compound  symmetry  case  theory  remark  result
Zn4TeSe3  R3m, no. 160  -  HSE06 with spin-orbit coupling  -  excess of the least direct gap over the band gap by HSE06 with spin-orbit coupling 0.00 eV; narrowing of HSE06's band gap by spin-orbit coupling 0.30 eV
Li3Ni4Ge2  P-3m1, no. 164  -  r²SCAN  the magnetic order is undecided  largest atomic moment 0.16 μB; magnetisation 0.05 T; size of the spin polarisation at Fermi level 14 %; lead of parallel spins over the best other order 2 meV per magnetic atom
RbInSb  C2/m, no. 12  -  r2SCAN+rVV10  -  shear modulus 15 GPa; Young's modulus 38 GPa
Lu2Ni2Al(013) slab  Immm, no. 71  spin polarization neglected  r2SCAN+rVV10  -  work function 3.65 eV
Ag2HgSiTe2Se2  C2  Sb on Te's site  the study of a defect (r2SCAN+rVV10, against HSE06's band edges)  -  defect's formation energy in mid-gap, under the growth that favours it 0.71 eV
HfZr2N  P63/mmc  -  r2SCAN+rVV10  -  magnetic moment 0.00 μB per atom
CsSbCl4  C2/m, no. 12  -  vdW-DF3-opt2  -  volume 30.1 Å³ per atom
HfFeAl(100) slab  Amm2, no. 38  -  r²SCAN  -  adsorption energy of F by r2SCAN -2.071 eV
NiRhGa  C2/m, no. 12  -  r²SCAN  -  magnetic moment 0.21 μB per atom
CdZn2O3(310) slab  Cmc21, no. 36  -  r²SCAN  -  surface energy 1.03 J/m²
Ca3Ga2Si3O12  Ia-3d  -  r2SCAN+U ΔSCF, scaled to measurement  -  estimated energy of Ce³⁺'s lowest 4f-5d absorption 2.77 eV
PaSbO5(10-2) slab  C2/c, no. 15  -  r²SCAN  -  surface energy 1.13 J/m²